Computed values

formula, symmetry, system, functional, remark, result
thortveitite-type Sc2Ge2O7, -, +3% biaxial strain in the (100) plane, DFT-r2SCAN, -, distance from Sc to its farthest first-shell neighbor 2.184 Å; perpendicular strain ε_⊥ along the (100) normal -3.057 %
ZrAg3NaSe4, "P-43m, cubic", -, DFT (LDA), -, formation enthalpy -0.63 eV/atom
AlAgZr2, "P4/mmm, tetragonal", +0.5% uniaxial strain along [110], r2SCAN+SOC, "doubtful: the average over energy may be far from the value at the Fermi level itself, and can even change the other way", electronic density of states near the Fermi level (within about 0.2 eV) 0.802 states/eV per atom
KTe, "Pbam, orthorhombic", "-2.4% biaxial strain in the (001) plane, other dimensions held", r2SCAN+D3(BJ), -, E_strain 5.635 meV per atom; mean in-plane stress σ_∥ (positive = tensile) -1.154 GPa